First-principles data

We ran rev-vdW-DF2 on HN(CH3)2* on Si-terminated t-MoSi2(112) (remark: this method missed its lab check) and found that its adsorption energy E_ads (negative = bound) is -1.41 eV and its E_form (ref. CH4(g), NH3(g), H2(g)) is 0.48 eV.

We ran PBEsol + Boltzmann transport with a constant relaxation time on Cs4Au7Sn2 (R-3m) (r2SCAN structure) (remark: the same calculation in r2SCAN missed its lab check on Hall coefficients for a constant mean free path; a component's sign depends on the scattering that is assumed) and found that its low-field ordinary Hall constant at 295 K for a field applied along the a direction (positive if hole-like) is -1.52 ×10⁻¹⁰ m³/C, its ordinary Hall coefficient R0 in the low-field limit (T = 295 K, H ∥ c, negative for electrons) is -27.1 ×10⁻¹⁰ m³/C and its direction-averaged initial slope dρ_H/dB of the ordinary Hall resistivity at 295 K (negative if electron-like) is -10.0 ×10⁻¹⁰ m³/C.

We ran PW6B95-D3(BJ)//ωB97X-D3(BJ) on the reactant complex of the gas-phase reaction Al(CH3CH(CH3)O)(CH3)2 + Si(OH)2(OSiH3)2 → Al(OSi(OH)(OSiH3)2)(CH3CH(CH3)O)(CH3) + CH4 (singlet; second reactant: a molecular model of a geminal silanol; surface modeled: silica) (remark: not checked against measurements) and found that its ΔH(298 K) relative to separated reactants is -107.2 kJ mol⁻¹.

We ran RPBE//rev-vdW-DF2 on the reaction RuH2(PF3)3* → RuH(PF3)3* + H* on Ru(0001) and found that its energy barrier for the surface reaction from the adsorbed initial state is 0.18 eV.

When the aqueous conversion of [HfCl(OH)(H2O)6]²⁺ (dodecahedral, singlet) to [HfCl(OH)(H2O)5]²⁺ (pentagonal bipyramidal, singlet) (H₂O(l) used to balance the equation) is calculated with PBE0-D3(BJ)/SMD//B3LYP-D4 with no outer waters (remark: not checked against measurements), the standard-state Gibbs free energy change (25 °C) is -9.9 kJ mol⁻¹.

We ran HSE06 ΔSCF on r2SCAN geometries on an O atom (of a hydroxyl; neighbours In at 2.21 Å (which has 6 O), In at 2.28 Å (6 O); H at 0.967 Å; 0.97 Å from the defect) at an O vacancy holding two H (charge +2; as one H on metal and a hydroxyl; the missing O was bonded to 2 In and 2 Zn; nearest metals In at 2.0 Å, Zn at 2.1 Å, In at 2.7 Å, Zn at 3.3 Å and Zn at 3.4 Å) in amorphous indium-zinc oxide (2:1 In:Zn) (remark: a learned potential made the glass; without the cell's charged background, about 0.2 eV higher per unit of positive charge) and found that its O 1s core-level binding energy shift relative to the O average in the defect-free film is 1.44 eV.

We ran r2SCAN meta-GGA on a Ga atom (bonded to 5 O; 3.14 Å from the defect) at an O vacancy holding two H (charge +2; as one H on metal and a hydroxyl; the missing O was bonded to 3 In and 1 Zn; nearest metals In at 2.1 Å, In at 2.1 Å, In at 2.6 Å, Zn at 2.7 Å and Ga at 3.2 Å) in amorphous InGaZnO4 (cooled at 3 K/ps) (remark: not checked against measurements; a learned potential made the glass; without the cell's charged background, about 0.2 eV higher per unit of positive charge; with the core hole its sign may differ) and found that its initial-state Ga 1s core-level shift (CLS) from the mean Ga binding energy in the defect-free film is 0.13 eV and its initial-state ΔBE(Ga 1s) vs. the same atom without the defect is 0.15 eV.

When the gas-phase reaction SnCl4(NHMe2) → SnCl4 + HNMe2 is calculated with a collision-limit estimate on r2SCAN-D4//PBE0-D3(BJ) (remark: not checked against measurements), the maximum possible log10 k∞ at 200 °C, k∞ in s⁻¹ is 9.2, the maximum possible log10 k∞ at 300 °C, k∞ in s⁻¹ is 10.7 and the maximum possible log10 k∞ at 400 °C, k∞ in s⁻¹ is 11.8.

When Ce-alloyed polar Pca2₁ HfO2 with Ce on 6.25% of cation sites (uniform switching with polar-spacer interchange, (001) film, ε_biax = -1%, one quasirandom Hf30Ce2O64 cell) is calculated with r2SCAN meta-GGA (remark: not checked against measurements), the activation barrier for ferroelectric switching is 74.6 meV per formula unit, the ΔE between final and initial polarization states, E_final − E_initial, with dopants kept on their original sites is 0.0 meV per formula unit and the ferroelectric polarization Ps along c, half of the total reversal 2P_s is 52.7 μC/cm2.

When the reaction IrO2H(g) + e⁻ → Ir(O)H⁺(g) + O⁻(g) + e⁻ is calculated with B2GP-PLYP-D3(BJ)//ωB97X-D3(BJ) (remark: not checked against measurements), the thermodynamic threshold (T = 0 K) is 14.35 eV.

We ran DD-PBE0 on fluorine interstitial (F_i) in a-In-Ga-Zn-O with In:Ga:Zn = 10:1:1 (fluoride site at q = -1, F–In bond lengths 2.26 and 2.31 Å, Fermi level at the CBM, referenced to ½F2) (remark: a learned potential made the glass; not checked against measurements; one site in one model) and found that its energy of formation for charge state -1 is -3.75 eV.

We ran HSE06 ΔSCF on r2SCAN+rVV10 geometries on an N atom (in CHNO; bonded to H and C, and to Si of the surface) of reacted HNCO (turned into CH2NO2 (with OH from the slab, on Si)) on α-cristobalite SiO2(101) with 4.9 Q³ silanols/nm² (coverage = 0.61/nm2) (remark: its lab check passed, but had no case like this; other products may be lower) and found that its N 1s binding energy (referenced to the vacuum level of the adsorbate-free surface, calibrated to one measured line) is 405.37 eV.

When the reaction O-H* + Ru(chd)(CO)3 → O-Ru(CO)3(chd·H)* (Ru(chd)(CO)3 = tricarbonyl(1,3-cyclohexadiene)ruthenium) on amorphous Al2O3 with 7.2 OH/nm² (supercell area 1.11 nm², p_gas = 10 Pa) is calculated with transition-state theory on HSE06-D3(BJ)//r2SCAN+rVV10 (remark: r2SCAN+rVV10 missed its lab check on sticking probabilities; a lower path may exist; one patch of a glass that a learned potential made; the product can fall back, so it assumes a further step that takes 1 s; the slab has a lower form; with estimated vibrations), the log10(net TOF / s⁻¹) at 150 °C, without competing reactions is -16.7, the log10(net TOF / s⁻¹) at 250 °C, without competing reactions is -16.2, the log10(net TOF / s⁻¹) at 350 °C, without competing reactions is -15.8 and the log10(net TOF / s⁻¹) at 450 °C, without competing reactions is -15.6.

We ran PBEsol + Boltzmann transport with a constant mean free path on EuGe2-type calcium disilicide (relaxed using the r2SCAN functional) (remark: not checked against measurements) and found that its transverse orbital magnetoresistance Δρ/ρ at Bλ = 100 T nm (averaged over three axes) is 0.73 %, its transverse orbital magnetoresistance Δρ/ρ at Bλ = 1000 T nm (averaged over three axes) is 36 %, its longitudinal orbital magnetoresistance Δρ/ρ at Bℓ = 100 T nm, averaged over three axes is 0.23 % and its longitudinal orbital magnetoresistance Δρ/ρ at Bℓ = 1000 T nm, averaged over three axes is 8.8 %.

We ran rev-vdW-DF2 with HSE06 band edges on the Co_B defect in hexagonal boron nitride (each chemical potential set to the energy per atom of the pure element) (remark: not converged with the cell's size; not checked against measurements) and found that its E_form (EF at midgap) is 6.76 eV and its thermodynamically stable charge state at EF = E_VBM + Eg/2 is 0.00 e.

We ran HSE06 hybrid DFT on P on N's site in InAl7N8 (Cm) (an ordered alloy, on the 2a site with 4 Al neighbours at a mean 1.94 Å) (remark: the host's gap may be too narrow) and found that its (2+/1+) level relative to the valence band maximum is 0.50 eV, its (2+/1+) level's depth below the conduction band minimum is 4.05 eV, its (1+/0) level relative to the valence band maximum is 0.80 eV and its (1+/0) level's depth below the conduction band minimum is 3.75 eV.

We ran r2SCAN+rVV10 on perovskite BaSnO3 ((111) film at 0% biaxial strain, space group Pm-3m) (remark: not checked against measurements) and found that its ECN of Sn is 6, its maximum Sn displacement from the ideal position is 0.00 angstrom and its maximum O displacement from the ideal position is 0.00 angstrom.

We ran PBE0-D3(BJ)//ωB97X-D3(BJ) on the gas-phase dissociative ionization e⁻ + GaMeI2 → GaI2 + CH3⁺ + 2 e⁻ (remark: not checked against measurements) and found that its thermodynamic threshold (T = 0 K) is 12.86 eV.

We ran transition-state theory with Eckart tunneling on CCSD(T)//ωB97X-D3(BJ) on the gas-phase ligand exchange Si(CH3)4 + SiH2Cl2 → SiCl(CH3)3 + SiH2ClCH3 (remark: not checked against measurements) and found that its log10 of the bimolecular rate constant in cm³/(molecule·s) at 100 °C (high-pressure limit) is -48.6, its log10 of the bimolecular rate constant in cm³/(molecule·s) at 200 °C (high-pressure limit) is -41.5, its log10 of the bimolecular rate constant in cm³/(molecule·s) at 300 °C (high-pressure limit) is -36.8 and its log10 of the bimolecular rate constant in cm³/(molecule·s) at 400 °C (high-pressure limit) is -33.5.

When yttrium and germanium co-doped monoclinic ZrO2 (P21/c) on 6.25% and 3.12% of cation sites respectively, with 1.56% of O sites vacant for charge compensation (0 GPa, Zr29Y2GeO63 quasirandom supercell, single configuration) is calculated with r2SCAN+rVV10 (remark: not checked against measurements), the B_VRH is 170 GPa and the GH is 84 GPa.

We ran HSE06 hybrid DFT on the Re_Ga defect in beta-gallium oxide (C2/m) (Wyckoff letter i, multiplicity 4, bonded to 6 O, mean bond length 2.00 Å) (remark: a further charge may be stable) and found that its lowest charge state that is stable is 0.00 e.

When the reaction WF2Cl2⁺(g) → WF2Cl(g) + Cl⁺(g) is calculated with ωB97M-V//ωB97X-D3(BJ) (remark: not checked against measurements), the energy of dissociation at 0 K is 8.41 eV.

When interstitial Ti in wurtzite AlN (P63mc) is calculated with r2SCAN with HSE06 band edges (remark: a lower state may be missing; less sure for a partly filled d or f shell; the host's gap may be too narrow), the (2+/1+) level relative to the valence band maximum is 3.74 eV, the (2+/1+) level's depth below the conduction band minimum is 1.86 eV, the (1+/0) level relative to the valence band maximum is 4.90 eV and the (1+/0) level's depth below the conduction band minimum is 0.69 eV.

We ran r2SCAN+rVV10 on rescaled PBEsol geometries on the (7 -1 1) facet of iridium (Fm-3m) (unreconstructed (100) vicinal) (remark: not checked against measurements) and found that its work function is 5.55 eV.

When the reaction C6H6* → CHCHCHCHCHCH* on Mo(110) is calculated with rev-vdW-DF2, the C–C separation in the transition state of the bond undergoing scission is 1.97 angstrom, the imaginary frequency of the transition state (magnitude, rigid slab) is 422 cm^-1, the net Bader charge of the adsorbate at the transition state is -1.40 e and the ΔE_ZPE‡ for the forward reaction is -0.09 eV.

When ion-pair dissociation of gaseous MgH into Mg⁺ and H⁻ by electron impact is calculated with PBE0-D3(BJ)//ωB97X-D3(BJ) (remark: not checked against measurements), the thermodynamic threshold (T = 0 K) is 8.30 eV.

We ran r2SCAN+rVV10//rev-vdW-DF2 on the sublimation 1/2 Al2(C5H8N3)2(Me)4(s) → AlC7H14N3(g) (C5H8N3 has SMILES C1CN2CC[N-]C2=N1) (disordered molecular crystal modeled as ordered, space group P-1, 2 formula units in the primitive cell) (remark: the same calculation in rev-vdW-DF2 missed its lab check on differences between like compounds) and found that its magnitude of the static lattice energy (vibrations neglected) is 215.8 kJ mol⁻¹ and its enthalpy of sublimation at 298 K, estimated as the static sublimation energy minus 2RT is 210.9 kJ mol⁻¹.

We ran RPBE on the Σ51 (117)[1-10] symmetric tilt grain boundary in fcc Ag (remark: the same calculation in r2SCAN missed its lab check) and found that its grain boundary energy per unit area is 0.350 J m⁻².

We ran DFT (PBEsol) on the band of the umbrella of SiH3 bonded to Ge (2 modes per cell) at the reacting site after the step Si2H6(g) → SiH3* + SiH3* (at neighbouring atoms of two dimers in one row (bare Ge and bare Ge)) on Si (001) (2×1 phase, H-capped elsewhere) (in-plane cell area of 2.4 nm²) (remark: the product may have lower forms) and found that its mean harmonic wavenumber weighted by IR intensity is 811 cm^-1.

We ran PBEsol on r2SCAN+rVV10 geometries on a slab model of the orthorhombic Pca21 ZrO2 (101) surface (free-standing, 3 cation layers) (polar axis ∥ c, adsorbate-free, P+ and P− faces refer to the as-cut slab) (remark: not checked against measurements) and found that its total energy of the corresponding bulk phase relative to the bulk m-phase (P21/c) is 52.3 meV per cation.

We ran r2SCAN meta-GGA on the Ni_Nb defect in niobium trialuminide (I4/mmm) (D0₂₂ phase) (remark: not checked against measurements) and found that its formation energy above that of the most favorable Ni site, at the Al-rich extreme where the formation energy of a native defect falls to zero is 0.00 eV, its formation energy above that of the most favorable Ni site, at the Nb-rich extreme where the formation energy of a native defect falls to zero is 2.44 eV and its defect formation energy relative to the lowest-energy Ni site, with chemical potentials halfway between their extremes is 0.25 eV.

We ran r2SCAN meta-GGA on the V_C–V_Si center in 4H-silicon carbide (P63mc) (on a hexagonal C lattice site and a quasi-cubic Si lattice site, total spin moment 0 μB in the -2 charge state and 1 μB in the -3 charge state) (remark: one charge would lose its carrier to a band; such barriers missed their lab check, and real ones can be far lower) and found that its classical activation energy for electron capture at charge -2, from the CC diagram is 0.14 eV and its nonradiative electron capture barrier in the Marcus approximation, charge state -2 before capture is 0.13 eV.